Calculated properties

[r2SCAN+rVV10] alpha-cristobalite SiO₂(101) with 4.9 surface OCH₃ sites/nm², HfCl4 adsorbed, 1.63 nm² cell: shift in the slab cell's dipole moment caused by adsorption (positive end towards vacuum counted as positive) = -0.71 e Å, zero-point energy correction to the adsorption energy = 0.02 eV, entropy of adsorption in the harmonic approximation at 250 °C and 1 bar = -176 J/(mol K)